interstitial H in amorphous Ga2O3, 180-atom sample no. 3 | r2SCAN + transition-state theory (remark: a learned potential made the glass; not checked against measurements) | ratio of the proton's diffusivity to the deuteron's (at 100 °C): 3.0 | ratio of the proton's diffusivity to the deuteron's (at 200 °C): 2.3 | ratio of the proton's diffusivity to the deuteron's (at 300 °C): 1.9 | ratio of the proton's diffusivity to the deuteron's (at 400 °C): 1.7
amorphous InGaZnO4 bearing OH, reconstructed and then loaded with 5.2 HF per square nanometre, recoil ejection of ZnF from the surface, kick along the outward normal to the group ZnF as a whole with ligands that it shared with its neighbours, which has 3 Zn-O, 1 Zn-F and 1 F-Zn bonds to the surface and whose Zn lies 3.80 Å below the highest atom, 1.16 nm² cell at 0 K | r2SCAN+rVV10 on r2SCAN geometries (remark: not checked against measurements; a learned potential made the glass) | frozen-atom removal energy (to take neutral ZnF far away with every atom frozen): 8.84 eV